Simulation summary

monoclinic Ni3Pd3Fe2 (Pm, #6) by PBEsol+DMFT → largest lasting moment of a d shell in the paramagnet 2.525 μB, largest instantaneous moment of a d shell 2.771 μB
orthorhombic GaCu2AgS4 (Pmn2_1, #31), same cell size and shape as AgCd2GaS4 by PBEsol+DMFT → largest lasting moment of a d shell in the paramagnet 0.044 μB, largest instantaneous moment of a d shell 0.451 μB, mass enhancement of the quasiparticles 1.020